Calculated properties

* ZrNbNiSi2 (C2/m): r2SCAN Re ε_r at 633 nm wavelength 6.2, imaginary relative permittivity (2nk) at 633 nm 19
* C9H12Br2CuN4O3 (P-1): r²SCAN+rVV10 electron density-of-states effective mass 14 m_e, effective DOS N_c (T = 300 K) 1.3e+21 cm⁻³, energy of the next same-spin conduction band above the lowest conduction band 0.62 eV, effective mass (holes) 15 m_e, hole DOS effective mass 9.4 m_e, VB effective density of states at 300 K 7.2e+20 cm⁻³
* MgRu2Sn2 (P4/mbm): r2SCAN ΔH_f -0.14 eV per atom
* Ba3CaBi2O9 (Immm): r2SCAN band gap pressure coefficient 46.7 meV/GPa, theoretical volume deformation potential of the band gap a_V -5.13 eV, theoretical V(∂E_g^dir/∂V) -5.13 eV, bulk modulus of elasticity 110 GPa